Computed values

r²SCAN run on ZnFeP₂O₇ [P1] (remark: doubtful: two programs disagree under PBEsol) finished: unit-cell parameter b = 5.141 angstrom